We ran r²SCAN+U on hexagonal BaCF2MnO3 (P63/m) and found that its dω_max/dP is 6.2 cm-1/GPa, its Grüneisen parameter of the highest-frequency mode is 0.27, its min. Grüneisen γ (modes ≥ 50 cm-1) is -0.1 and its incompressibility is 64 GPa.

We ran DFT-r2SCAN on rhombohedral Pd3S2 (R32) and found that its dω_max/dP is 6.1 cm-1/GPa, its Grüneisen parameter of the highest-frequency mode is 2.42, its min. Grüneisen γ (modes ≥ 50 cm-1) is 1.15 and its incompressibility is 113 GPa.

When rhombohedral Sb3ScTe6 (R-3m) is calculated with r²SCAN+rVV10, the dω_max/dP is 4.7 cm-1/GPa, the Grüneisen parameter of the highest-frequency mode is 0.60, the min. Grüneisen γ (modes ≥ 50 cm-1) is 0.1 and the incompressibility is 28 GPa.

Measurements on La2CuO4 (orthorhombic, Cmce) find a bulk modulus of 135 GPa (powder, neutron diffraction). We ran DFT-r2SCAN on T-lanthanum cuprate (I4/mmm) and found that its dω_max/dP is 8.5 cm-1/GPa, its Grüneisen parameter of the highest-frequency mode is 1.97, its min. Grüneisen γ (modes ≥ 50 cm-1) is 0.94 and its incompressibility is 161 GPa.

When triclinic ordered Hf0.25Zr0.75O2 (P-1) is calculated with DFT-r2SCAN, the dω_max/dP is 3.5 cm-1/GPa, the Grüneisen parameter of the highest-frequency mode is 0.83 and the incompressibility is 180 GPa.

When tetragonal B2Co5Ta3 (P4/mbm) is calculated with DFT-r2SCAN, the dω_max/dP is 4.1 cm-1/GPa, the Grüneisen parameter of the highest-frequency mode is 1.86, the min. Grüneisen γ (modes ≥ 50 cm-1) is 0.8 and the incompressibility is 258 GPa.

When monoclinic RbAuBr4 (rubidium tetrabromoaurate) (P21/c) is calculated with r²SCAN+rVV10, the dω_max/dP is 4.8 cm-1/GPa, the Grüneisen parameter of the highest-frequency mode is 0.27, the min. Grüneisen γ (modes ≥ 50 cm-1) is 0.04 and the incompressibility is 14 GPa.

When double perovskite AlCa2NbO6 is calculated with DFT-r2SCAN, the dω_max/dP is 5.1 cm-1/GPa, the Grüneisen parameter of the highest-frequency mode is 1.16, the min. Grüneisen γ (modes ≥ 50 cm-1) is 0.78 and the incompressibility is 189 GPa.

When hexagonal La7Pd3 (P63mc) is calculated with DFT-r2SCAN, the dω_max/dP is 2.9 cm-1/GPa, the Grüneisen parameter of the highest-frequency mode is 1.00, the min. Grüneisen γ (modes ≥ 50 cm-1) is -0.3 and the incompressibility is 43 GPa.

We ran DFT-r2SCAN on cubic ordered In0.75Ga0.25P (P-43m) and found that its dω_max/dP is 5.4 cm-1/GPa, its Grüneisen parameter of the highest-frequency mode is 1.16, its min. Grüneisen γ (modes ≥ 50 cm-1) is -1.2 and its incompressibility is 72 GPa.

We ran DFT-r2SCAN on 9R-barium ruthenate (R-3m) and found that its dω_max/dP is 3.1 cm-1/GPa, its Grüneisen parameter of the highest-frequency mode is 0.58, its min. Grüneisen γ (modes ≥ 50 cm-1) is 0.21 and its incompressibility is 119 GPa.

We ran DFT-r2SCAN on BaSr2O3 (P-3m1) and found that its dω_max/dP is 5.6 cm-1/GPa, its Grüneisen parameter of the highest-frequency mode is 1.12, its min. Grüneisen γ (modes ≥ 50 cm-1) is 1.0 and its incompressibility is 86 GPa.